Calculated properties

formula  case  method  remark  result
amorphous indium gallium zinc oxide with an atomic ratio of In:Ga:Zn = 1:3:6  O atom (neighbours Zn at 1.93 Å (which has 4 O), Zn at 1.95 Å (4 O), Zn at 2.01 Å (5 O), In at 2.45 Å (4 O); 3.71 Å from the defect) at an O vacancy holding one H (charge -1; as H on metal; the missing O was bonded to 1 In, 1 Ga and 2 Zn; nearest metals Ga at 1.9 Å, Zn at 2.0 Å, Zn at 2.3 Å, In at 2.9 Å and Zn at 3.5 Å)  LAK ΔSCF on r2SCAN geometries  not checked against measurements; a learned potential made the glass; it may ionize in a larger cell; metals trap two of the electrons, and in HSE06 such forms are almost never as stable as charge +1; without the cell's charged background, about 0.2 eV higher per unit of positive charge  core-electron binding energy shift ΔCEBE of O 1s from the O mean in the defect-free film -1.10 eV
model structure 3 for the SiO<sub>2</sub>-on-Si(001) system  O atom (bonded to 2 Si at 1.62 to 1.64 Å with an angle of 131°; 3.9 Å from the defect's centre; 1.7 Å into the Si from the interface) at a regular Si-Si bond with added H (charge 0; spin moment 1 μB; 0.5 Å into the Si from the interface) in a stack  r2SCAN ΔSCF on HSE06 geometries  atoms' shifts narrowly missed their lab check; one small model of the interface; the mean of any spin-split line; the passivant doesn't stay bonded at the defect; the named bond stays whole, and another breaks  O 1s core-level shift (CLS) referenced to the same atom in the defect-free cell 0.02 eV